Calculated properties

[WC] orthorhombic Rh₅Ti (Cmmm), +1% uniaxial deformation along [001]: N(E) within ~0.2 eV of EF = 1.100 states/eV per atom
[PBEsol] Ru2NiAl3 (Cmmm): N(E) within ~0.2 eV of EF = 0.273 states/eV per atom
[PBEsol] tetragonal CuHfNiSi₂ (I4̄m2): N(E) within ~0.2 eV of EF = 0.265 states/eV per atom, isotropic shear modulus μ (Hill approximation) = 85.78 GPa, modulus of elasticity (Hill average) = 221.7 GPa, elastic modulus C11 = 256.8 GPa, elastic modulus C12 = 122.7 GPa, elastic modulus C13 = 140.1 GPa
[LDA] trigonal AgCoSn₂ (P3̄m1): N(E) within ~0.2 eV of EF = 0.609 states/eV per atom, average electron speed at the Fermi level = 5.608 10⁵ m/s
[SOGGA] orthorhombic AlPt₃Zn₂ (Cmmm): N(E) within ~0.2 eV of EF = 0.275 states/eV per atom
[r2SCAN+rVV10] Cd2MgSe2Te (Immm), on the lattice of Pb2MgSe2Te: N(E) within ~0.2 eV of EF = 0.076 states/eV per atom
[optB88-vdW] cubic RuTaV₂ (F4̄3m): N(E) within ~0.2 eV of EF = 0.656 states/eV per atom, average electron speed at the Fermi level = 4.430 10⁵ m/s
[rev-vdW-DF2] tetragonal NbSb₂Sn₂Zr (P4mm), with the lattice vectors of ZrNbGe₂Sb₂: N(E) within ~0.2 eV of EF = 0.299 states/eV per atom
[LDA] trigonal La₂Se₃Sr (P3̄m1): N(E) within ~0.2 eV of EF = 0.440 states/eV per atom
[PBEsol] orthorhombic AgBiCu₂ (Pmmn): N(E) within ~0.2 eV of EF = 0.344 states/eV per atom
[LAK] tetragonal AgPd (I4₁/amd): N(E) within ~0.2 eV of EF = 0.285 states/eV per atom
[PBEsol+U] rutile CrO₂ (remark: not the ground state): N(E) within ~0.2 eV of EF = 0.213 states/eV per atom, largest on-site spin moment = 2.076 μ_B
[LDA] orthorhombic Ge₂Pb₂Sn (Imm2): N(E) within ~0.2 eV of EF = 0.160 states/eV per atom
[LDA] trigonal As₃In₄N (P3m1), P = 6 GPa: N(E) within ~0.2 eV of EF = 0.101 states/eV per atom
[LAK] tetragonal BaCuGe₂Si (I4mm): N(E) within ~0.2 eV of EF = 0.176 states/eV per atom
[HSE06] D022 Al₃Zr: N(E) within ~0.2 eV of EF = 0.275 states/eV per atom, average electron speed at the Fermi level = 7.518 10⁵ m/s